DFT results

We ran r2SCAN on tetragonal Sn3GeO8 (P-4m2, No. 115) (at 5 GPa) (remark: without LO-TO splitting) and found that its highest zone-center phonon is 825 cm-1.